Calculated properties

amorphous InGaZnO4 (cooled at 3 K/ps), Ga atom (bonded to 4 O; 3.51 Å from the defect) at an O vacancy (charge +2; the missing O was bonded to 2 In and 1 Zn; nearest metals In at 2.2 Å, Zn at 2.5 Å, Ga at 2.9 Å, In at 3.4 Å and Zn at 3.5 Å)
functional: HSE06 on r²SCAN geometries
remark: such values missed their lab check; a learned potential made the glass
quadrupole coupling C_Q of ⁷¹Ga: 24.5 MHz

polar orthorhombic (Pca21) Hf0.5Zr0.5O2, (101) film at -1% biaxial strain, one quasi-random Hf16Zr16O64 cell, single domain, axis 1 the long one and 3 along the polarization as counted from fluorite
functional: r²SCAN+rVV10
clamped-ion piezoelectric constant e33: 0.65 C/m²
internal-strain part of the piezoelectric constant e33: -2.29 C/m²
clamped-ion elastic constant C33: 445 GPa

β-Si3N4, Si-on-N antisite defect next to interstitial O (Si_N–O_i), charge 0, spin 1/2, on the N site with 3 Si at a mean 1.74 Å, about C1 symmetry, nucleus: Si with 1 N at 2.07 Å and 1 Si at 2.27 Å, part of the defect and with the most spin
functional: DD-PBE0 on HSE06 geometries
remark: this charge is never the stable one; the isotropic part lacks core polarization
isotropic ²⁹Si hyperfine coupling a: 21.3 MHz
axial ²⁹Si hyperfine coupling b (A∥ = a + 2b): -85.5 MHz

wurtzite-type GaN containing 2.08 at.% substitutional arsenic on an anion basis, fully relaxed Ga48N47As supercell, single-domain
functional: DFT-LDA
remark: not checked against measurements
piezoelectric constant e33: 0.77 C/m²
piezoelectric constant e31: -0.44 C/m²
piezoelectric constant e15: -0.30 C/m²
piezoelectric constant e31,f of a clamped film: -0.63 C/m²

gas-phase reaction Al(Me-amd)Cl2 → Al(Me-amd)Cl + Cl, Me-amd: N,N'-dimethylacetamidinate
functional: r²SCAN-D4//PBE0-D3(BJ)
remark: not checked against measurements
reaction enthalpy at 298 K: 509.7 kJ/mol

Ir [No. 225], free-standing 0.44 nm thick (111) film, 2-layer slab at 300 K, current in the [10-1] direction
functional: DFT (r2SCAN)
remark: not checked against measurements
ballistic conductance per width (Fermi level shifted by -0.2 eV): 12.7 G₀/nm
ballistic conductance per width (Fermi level shifted by -0.1 eV): 12.1 G₀/nm
ballistic conductance per width (Fermi level shifted by +0.1 eV): 12.7 G₀/nm
ballistic conductance per width (Fermi level shifted by +0.2 eV): 11.8 G₀/nm

gas-phase reaction CH3CHNC(CH3)NC(CH2)CH3 → CH3CHNCNC(CH2)CH3 + CH3
functional: rev-vdW-DF2//PBE0-D3(BJ)
remark: not checked against measurements
reaction enthalpy at 298 K: 310.1 kJ/mol

unsupported 6-cation-layer HfO2 (001) slab cleaved from the tetragonal P42/nmc phase, hkl for a 3.6 × 3.6 × 5.2 Å cell, 1 O_ads (peroxo) per 25 Å² cell per side
functional: one-shot HSE06 on r²SCAN+rVV10 orbitals and geometries
remark: not checked against measurements
energy of the crystal that it was cut from relative to the bulk monoclinic (P21/c) phase: 155.5 meV per cation

2-atom Ir cluster on the bare RuO2(110) surface, lowest-energy flat-lying configuration
functional: DFT (PBEsol)
remark: the slab's magnetism may be an artefact
shortest Ir-Ir distance within the cluster: 2.25 Å
shortest distance to a surface O atom: 1.93 Å
net Bader charge on the cluster: 0.66 e
net Hirshfeld spin moment on the cluster: 0.0 μB
adhesion energy against the free cluster frozen in this shape (positive if bound): 5.82 eV

a 4-atom Co cluster on monolayer h-BN, lowest form found, unreacted with the surface
functional: r²SCAN+rVV10
remark: this method missed its lab check
binding energy per atom against isolated adatoms (positive if bound): 1.38 eV
energy to detach one atom as an isolated adatom: 2.22 eV
binding energy per atom against free atoms (positive if bound): 2.13 eV
energy to split into adsorbed clusters of 2 and 2 atoms: 2.11 eV

gaseous WCl5(NCMe), name: (acetonitrile)pentachlorotungsten
functional: ωB97M-V//ωB97X-D3(BJ)
W 5d share of the extra electron's orbital in the relaxed anion: 65 %
Cl 3p share of the extra electron's orbital in the relaxed anion: 28 %
root-mean-square radius of the extra electron's orbital in the relaxed anion: 1.8 Å

amorphous In-Ga-Zn-O (In:Ga:Zn = 2:1:1), In atom (bonded to 6 O at 2.08 to 2.41 Å), no defects, quench #2
functional: HSE06 on r²SCAN geometries
remark: such values missed their lab check, which had only other elements; a learned potential made the glass
quadrupole coupling C_Q of ¹¹⁵In: -260 MHz

the gas-phase reaction InH3(AsH3) → InH3 + AsH3
functional: PBE0-D3(BJ)
In-As distance to the leaving ligand in the reactant: 2.897 Å
total Wiberg-Mayer bond order to the leaving ligand: 0.46
relaxed force constant of the bond that breaks: 31 N/m
Bader charge on the leaving ligand in the reactant: 0.11 e
electronic dissociation energy to unrelaxed fragments: 49 kJ/mol

methylated a-SiO2 (SiOCH model) with 2.8 Si-CH3 and 1.4 OH per nm², reaction O-H* + Ru(chd)(CO)3 → O-Ru(CO)3(chd·H)* (Ru(chd)(CO)3 = tricarbonyl(1,3-cyclohexadiene)ruthenium) at a full inhibitor layer of acetic acid (bound by AcOH + OH* → C2H3O2* + H2O; 0.7 per nm²), lateral cell area: 1.45 nm²
functional: optB88-vdW//r²SCAN+rVV10
remark: not checked against measurements; a higher saddle may lie on the way; an unconfirmed saddle; one patch of a glass that a learned potential made; the slab may have a lower form
transition-state energy (relative to the separated reactants): 2.06 eV
activation barrier (from the adsorbed state): 2.83 eV
shift of the transition-state energy by the inhibitor (inhibited less uninhibited surface, each at its best site): 1.68 eV

2H-WSe2 (P63/mmc) with 12.5% of the W atoms replaced by Nb (2.0×10²¹ cm⁻³), non-SOC calculation, bulk layered phase, ordered array of charge-neutral dopants, undoped lattice constants from r2SCAN+rVV10
functional: LAK on r²SCAN+rVV10 geometries
remark: not checked against measurements
magnetic moment per dopant: 0.21 μB
magnetic moment on Nb: 0.03 μB
magnetic moment on Nb's neighbors: 0.01 μB

clean tungsten (110) versus OH-terminated amorphous SiO2 (4.1 OH/nm²), initial uptake of tricarbonyl(trimethylenemethane)ruthenium after the inhibitor aniline (100 Pa; a full layer wherever it stays), 10 Pa precursor partial pressure
functional: transition-state theory on r²SCAN+rVV10 (no better than guessing on published processes)
remark: this method missed its lab check on sticking probabilities; first steps on ideal surfaces, not a film's selectivity; one patch of a glass that a learned potential made; the reference surface relaxed to a lower form; the slab has a lower form; this approach missed its lab check on selectivity; uptake on W(110) may be too high
log10 of the uptake rate on W(110) over that on SiO2 (150 °C): 7.6